| Crystal | Symmetry | System | Theory | Cleavage energy [J/m2] |
|---|---|---|---|---|
| NbCr2Se6 | C2/m | ultrathin sheet, 1-layer slab | rVV10 | 0.50 |
| tetragonal SnO | - | ultrathin sheet, 2 layers thick | DFT (LDA) | 0.49 |